Computed values

Compound  Symmetry  Functional  ΔH_f [eV per atom]
CdIn4Sb4Se  R3m  HSE  -0.32
InGeTe  R-3m  r²SCAN  -0.28
Sb5Se  Imm2  r2SCAN+rVV10  0.01
Fe13Pb3  Pm-3m  r²SCAN  0.28